* monoclinic Ta₄NbTiC₆ (C2/m): PET-OMAD-S (machine-learned potential) G_VRH 157.1 GPa, VRH Young's modulus 398.9 GPa, maximum zone-centre phonon frequency ω_max of the modelled cell 708.4 1/cm, enthalpy of mixing ΔH_mix from the Immm end members TiTa₂C₃ and NbTa₂C₃ -2.466 meV/atom, Poisson's ratio (Voigt–Reuss–Hill average) 0.270, polycrystalline longitudinal elastic wave velocity v_l 6.439 km s⁻¹
* SrCaSc4O8 (F-43m): MS1 harmonic mean of the directional hole effective masses 1.655 m₀, enthalpy of mixing ΔH_mix from the Fd3̄m end members CaSc₂O₄ and SrSc₂O₄ 3.308 meV/atom
* ZnHg3Se4 (Amm2): HSE06 (remark: doubtful: it includes the strain energy of another functional's geometry) enthalpy of mixing ΔH_mix from the P42/mnm end members HgSe and ZnSe 17.24 meV/atom
* hexagonal NiAgP (P6̄m2): GAM (remark: doubtful: it relaxed to a cell whose proportions differ from the given one's by over 8%) V/N 15.7 Å³ per atom
* rhombohedral Sc₂CF₂ (R3̄m), +1.5% (0001) biaxial strain: HSE06+D3 lowest zone-center optical phonon frequency (negative if imaginary) 172.8 1/cm
* PtAg5 (P4/mmm): r²SCAN density 12.07 g/cm3, mean NN distance 2.852 Å, lattice constant a 2.863 Å, unit-cell parameter c 12.32 Å, mean Pt-site bond distance (CN = 12) 2.849 Å
* monoclinic Pt₂BrCl₅I₂ (Cm): LDA (remark: doubtful: it includes the strain energy of another functional's geometry) enthalpy of mixing ΔH_mix from the C2/m end members PtCl₃I and PtBr₃I -2.45 meV/atom
* rhombohedral Al₇P₃As₂Sb₂ (R3m): HSE06 computed lowest direct bandgap 1.278 eV
* tetragonal TaSiSb (P4/nmm): r2SCAN+SOC density of states within about 0.2 eV of the Fermi energy 0.192 states/eV per atom
* orthorhombic YSF (Pnma): PBEsol formation energy per atom -3.03 eV per atom
* orthorhombic ZrCd₂O₄ (Pbam): PBEsol G_VRH 43.32 GPa, VRH Young's modulus 116.1 GPa, Poisson's ratio (Voigt–Reuss–Hill average) 0.340, polycrystalline longitudinal elastic wave velocity v_l 5.063 km s⁻¹, polycrystalline shear wave velocity 2.493 km s⁻¹
* trigonal NaGeAs (P3m1): HSE06 computed lowest direct bandgap 1.281 eV
* rhombohedral H₄SnNCl₃ (R3), 4.5 GPa: HSE06+D3 lowest zone-center optical phonon frequency (negative if imaginary) 45.64 1/cm
* SrZn5 (P6/mmm), on the lattice of SrPt5: PBEsol density of states within about 0.2 eV of the Fermi energy 0.366 states/eV per atom
* trigonal Ga₃NPSb (P3m1): HSE06 (remark: doubtful) density of states within about 0.2 eV of the Fermi energy 0.079 states/eV per atom
* TiMoPtAl (Pmmm): PBEsol density of states within about 0.2 eV of the Fermi energy 0.854 states/eV per atom, ⟨v_F⟩ 3.130 10⁵ m/s, G_VRH 77.29 GPa, VRH Young's modulus 205.6 GPa, orientationally averaged unscreened plasma frequency 4.687 eV, product of resistivity and electron mean free path, averaged over directions 8.686 10⁻¹⁶ Ω m²
* tetragonal InNa₂PS₄ (I4̄2m): PBEsol V/N 23.9 Å³ per atom
* fluorite-type SnO₂ (Fm3̄m): r2SCAN+D3(BJ)-ATM formation energy per atom -1.64 eV per atom [experimental value: SnO2 (rutile, P42/mnm): formation enthalpy = -138.8 kcal/mol]
* hexagonal SnNb₄C₂P (P6̄m2): r²SCAN density 7.649 g/cm3, mean NN distance 2.350 Å, lattice constant a 3.282 Å, unit-cell parameter c 12.69 Å, mean Sn-site bond distance (CN = 6) 2.996 Å
* orthorhombic ordered Mg₀.₇₅Zn₀.₂₅O (Pmm2), 4 GPa: HSE06 computed lowest direct bandgap 4.709 eV
* orthorhombic HfTaSi (Fmmm), fixed TaNbSi cell: HISS density of states within about 0.2 eV of the Fermi energy 0.391 states/eV per atom
* trigonal Sn₂HfS₆ (P3̄m1): rev-vdW-DF2 V/N 22.9 Å³ per atom
* trigonal Nb₄W₂C₅Si (P3m1): PBEsol electron-phonon resistivity at 300 K 59.0 uOhm cm
* inverse Heusler NiFe₂Si: vdW-DF density of states within about 0.2 eV of the Fermi energy 0.769 states/eV per atom, ⟨v_F⟩ 3.273 10⁵ m/s, spin polarization near the Fermi level -43.11 %, largest on-site spin moment 2.671 μB
* rhombohedral ordered Sr₀.₅Ba₀.₅Br (R3̄m): PBEsol compression modulus 17 GPa
* tetragonal Ge₅SSe₂Te₂ (I4mm): CAM-B3LYP+SOC V/N 26.1 Å³ per atom
* VNbC2 (I41/amd), on the lattice of TaNbC2: BEEF-vdW density of states within about 0.2 eV of the Fermi energy 0.628 states/eV per atom
* trigonal MoHfS₃Te (P3m1): rVV10 V/N 22.2 Å³ per atom
* rhombohedral WO₂ (R3m): r2SCAN+D3(BJ) (remark: without LO-TO splitting) highest optical phonon frequency at Γ 739 1/cm
* stannite ZnCu₂GeS₄, [001] axis strained uniaxially by +1.6%: WC computed lowest direct bandgap 0.416 eV [experimental value: unstrained ZnCu2GeS4 (stannite, I-42m): band gap = 2.25 eV (300 K, direct)]
* monoclinic ZrMg₂O₄ (C2/m): LDA V/N 12.4 Å³ per atom
* trigonal In₃P₂As (P3m1): r²SCAN V/N 26.6 Å³ per atom